Calculated properties

At the DFT-r2SCAN level, a neutral hafnium-on-copper antisite (Hf_Cu) (site 2 of 2) in Hf₂Cu₃Ga (Fmmm, No. 69) (36-atom cell, from the pure elements) shows an E_form of 0.39 eV.

At the PET-OMat-S (machine-learned potential) level, a neutral missing nickel atom (v_Ni) (site 3 of 5) in IrNi₅ (Amm2, No. 38) (36-atom cell, Ni-rich) shows an E_form of 1.32 eV.

At the DFT-HSE06 level, a neutral missing iodine atom (v_I) (site 2 of 2) in Na₂TlBiI₆ (R3, No. 146) (30-atom cell, from the pure elements) shows an E_form of 1.76 eV.

According to DFT-HSE06, a neutral missing antimony atom (v_Sb) (site 2 of 3) in Ga₂Al₆As₅Sb₃ (Cm, No. 8) (48-atom cell, from the pure elements) (remark: doubtful: it includes the strain energy of another functional's geometry) has an E_form of 3.22 eV.

According to DFT (LDA), neutral nitrogen at an interstitial site (Nᵢ) in La₂ScTe₂S₂ (I4/mmm, No. 139) (35-atom cell, from the pure elements) (remark: doubtful: it includes the strain energy of another functional's geometry) has an E_form of -2.29 eV.

According to r2SCAN+rVV10, a neutral missing fluorine atom (v_F) (site 1 of 3) in LaZnF₅ (C2/c, No. 15) (28-atom cell, from the pure elements) (remark: doubtful: it includes the strain energy of another functional's geometry) has an E_form of 6.26 eV.

At the r2SCAN+D3(BJ) level, a neutral S vacancy (site 4 of 4) in a sheet of Hf3PtS8 (36-atom cell, from the pure elements) shows an E_form of 2.03 eV.

At the PET-MAD-S 1.6 (machine-learned potential) level, a neutral palladium-on-scandium antisite (Pd_Sc) in Sc₂PtPd (Fm3̄m, No. 225) (32-atom cell, from the pure elements) shows an E_form of 0.48 eV.

According to DFT-r2SCAN, a neutral Co vacancy in Fe7Co (Pmmm) (32-atom cell, Co-rich) has an E_form of 2.52 eV.

According to MACE-MPA-0 (machine-learned potential), a neutral manganese-on-magnesium antisite (Mn_Mg) (next to 12 Mg) in Mg₁₄MnBi (P6̄m2, No. 187) (32-atom cell, from the pure elements) has an E_form of 0.62 eV.

At the PET-OMat-S (machine-learned potential) level, a neutral missing tungsten atom (v_W) in TaW₂Mo₃ (P4/mmm, No. 123) (24-atom cell, from the pure elements) shows an E_form of 3.81 eV.

According to PET-OMat-S (machine-learned potential), a neutral missing nitrogen atom (v_N) (site 1 of 3) in Hf₅TiN₅ (C2/m, No. 12) (33-atom cell, from the pure elements) has an E_form of 3.13 eV.

At the DFT-r2SCAN level, neutral hydrogen at an interstitial site (Hᵢ) in RhPt₂ (I4/mmm, No. 139) (27-atom cell, Pt-rich) shows an E_form of 0.71 eV.

According to optB88-vdW, a neutral molybdenum-on-iridium antisite (Mo_Ir) (next to 12 Ir) in MoIr₇ (Fm3̄m, No. 225) (32-atom cell, Ir-rich) (remark: doubtful: it includes the strain energy of another functional's geometry) has an E_form of -0.02 eV.

At the SevenNet-l3i5 (machine-learned potential) level, a neutral missing nickel atom (v_Ni) in TaNiSi (P6̄2m, No. 189) (27-atom cell, from the pure elements) shows an E_form of 1.51 eV.

At the r2SCAN+SOC level, a neutral tantalum-on-iridium antisite (Ta_Ir) in TaIrSi (Pnma, No. 62) (24-atom cell, from the pure elements) (remark: doubtful: it includes the strain energy of another functional's geometry) shows an E_form of 2.13 eV.

According to SevenNet-l3i5 (machine-learned potential), a neutral Ni vacancy in NpNi2Si2 (I4/mmm) (40-atom cell, from the pure elements) has an E_form of 0.69 eV.

According to DFT-PBEsol, a neutral missing selenium atom (v_Se) (site 3 of 5) in MgZn₅SSe₅ (Pm, No. 6) (24-atom cell, from the pure elements) has an E_form of 3.68 eV.

At the DFT-PBEsol level, a neutral missing zirconium atom (v_Zr) (site 1 of 3) in Hf₂Zr₄CN₅ (Pmmm, No. 47) (48-atom cell, from the pure elements) (remark: doubtful) shows an E_form of 4.68 eV.

At the DFT-r2SCAN level, a neutral missing titanium atom (v_Ti) (site 2 of 3) in Ti₃Ta₄SiC₄ (P3m1, No. 156) (48-atom cell, from the pure elements) shows an E_form of 4.58 eV.

At the AM05 level, a neutral nitrogen self-interstitial (Nᵢ) in ZrNb₂MoN₄ (P3m1, No. 156) (32-atom cell, from the pure elements) (remark: doubtful: it includes the strain energy of another functional's geometry) shows an E_form of 2.76 eV.

At the DFT (LDA) level, a neutral palladium-on-selenium antisite (Pd_Se) (site 1 of 3) in PdNb₂Se₆ (C2/m, No. 12) (45-atom cell, from the pure elements) (remark: doubtful: it includes the strain energy of another functional's geometry) shows an E_form of 2.38 eV.

At the TM level, a neutral missing phosphorus atom (v_P) (site 1 of 4) in PbP₂O₆ (P2₁/c, No. 14) (72-atom cell, from the pure elements) (remark: doubtful: it includes the strain energy of another functional's geometry) shows an E_form of 10.18 eV.

According to DFT-r2SCAN, a neutral missing nitrogen atom (v_N) (next to 3 Al and 1 In) in ScInAl₂N₄ (P3m1, No. 156) (32-atom cell, from the pure elements) has an E_form of 4.76 eV.

According to DFT-r2SCAN, a neutral missing aluminum atom (v_Al) (site 1 of 4) in ScAl₄N₅ (Cm, No. 8) (50-atom cell, from the pure elements) has an E_form of 9.22 eV.

According to DFT-r2SCAN, a neutral missing cadmium atom (v_Cd) in K₄CdBr₆ (R3̄c, No. 167) (44-atom cell, from the pure elements) has an E_form of 5.35 eV.

At the DFT-r2SCAN level, a neutral iron-on-gallium antisite (Fe_Ga) in Cr₂FeGaN (P4/mmm, No. 123) (30-atom cell, from the pure elements) (remark: doubtful: the cell may not be fully relaxed) shows an E_form of 0.25 eV.

At the MS-B86bl level, a neutral copper-on-aluminum antisite (Cu_Al) (8-fold site) in Co₃CuAl₄ (P4/mmm, No. 123) (32-atom cell, from the pure elements) (remark: doubtful: it includes the strain energy of another functional's geometry) shows an E_form of 1.74 eV.

According to BLYP, a neutral Ti-on-Ni antisite in TiRuNiAl (F-43m) (32-atom cell, from the pure elements) (remark: doubtful: it includes the strain energy of another functional's geometry) has an E_form of 1.03 eV.

According to MACE-MPA-0 (machine-learned potential), a neutral boron self-interstitial (Bᵢ) in PbB₂ZrO₆ (R3̄, No. 148) (30-atom cell, from the pure elements) has an E_form of 2.54 eV.

At the DFT-r2SCAN level, a neutral missing zinc atom (v_Zn) (site 3 of 3) in LaZn₄ (Cmcm, No. 63) (30-atom cell, Zn-rich) shows an E_form of 1.30 eV.

At the DFT-PBEsol level, a neutral missing arsenic atom (v_As) (site 2 of 2) in In₃PAs₂ (P2₁, No. 4) (24-atom cell, from the pure elements) shows an E_form of 2.25 eV.